Computed values

When Zr4N4BrClI2 (Fmm2) is calculated with HSE06+D3, the E_mix (ref. Zr2N2BrI and Zr2N2ClI, both Pmm2) is -0.285 meV per atom.